First-principles data

[PET-MAD-S 1.6 (machine-learned potential)] trigonal Al3P2As(11-20) slab in P3m1, film 5.9 angstroms in thickness: surface energy = 0.98 J/m2
[PBEsol] monoclinic Mg5ZnO6(100) slab in C2/m, film 6.4 angstroms in thickness (remark: doubtful: it includes the strain energy of another functional's geometry): surface energy = 1.07 J/m2
[PBEsol] GaScN2 in R3m, (11-20) surface, 9.9 Å film: surface energy = 1.45 J/m2
[LDA] CuAl2-type FeSn2(101) slab, film 10.2 angstroms in thickness (remark: not the ground state; doubtful: it includes the strain energy of another functional's geometry): surface energy = 1.13 J/m2